Computed values

Within DFT-r2SCAN, a RbCu₃O₂(0001) slab (P3̄m1, No. 164) is found to have an ionization energy of 2.2 eV.
Within DFT-r2SCAN, a La₃In₂Ga₃O₁₂(110) slab (Ia3̄d, No. 230) is found to have an ionization energy of 5.6 eV.
The (30-1) surface of Hg2Cd2TeSe3 (C2) was studied in r2SCAN+rVV10, where its ionization energy equals 5.6 eV.
a NaSrBP₂O₈(010) slab (Cc, No. 9) was studied in DFT-r2SCAN, where its ionization energy equals 6.6 eV.
Within DFT-r2SCAN, the (001) surface of TmMoO4Cl (C2/m) (remark: 4f levels left out) is found to have an ionization energy of 8.6 eV.
Within r2SCAN+rVV10, a Sr₂PBr(0001) slab (R3̄m, No. 166) is found to have an ionization energy of 4.5 eV.
The (101) surface of BiAsO4 (I41/a) was studied in r2SCAN+rVV10, where its ionization energy equals 6.5 eV.
Within DFT-r2SCAN, the (100) facet of indium sulfoiodide (InSI) (I4₁/a, No. 88) is found to have an ionization energy of 6.7 eV.